First-principles data

compound  space group  system  method  remark  result  experiment
elpasolite Cs$_2$KScCl$_6$  -  -  DFT (LDA)  doubtful: it includes the strain energy of another functional's geometry  formation energy -2.28 eV per atom  -
gamma-InSe  R3m  +1.5% axial strain in the [1$\bar{1}$00] direction  B3LYP  -  calculated band gap 1.22 eV  unstrained InSe (γ, R3m): band gap = 1.26 eV (single crystal, 300 K, direct)